- Al₂Pt in Fm3̄m, No. 225, Be diffusion via vacancies, substitutional on the Al site, paired with an Al vacancy, chemical potentials limited by the elemental phases or spontaneous vacancy formation, competing compounds neglected: optB86b-vdW on r2SCAN geometries (remark: the same calculation in r2SCAN missed its lab check; diffusion in real samples may be far faster) activation energy of diffusion with equilibrium vacancies, Pt-rich 1.94 eV, activation energy of diffusion with equilibrium vacancies, Al-rich 3.26 eV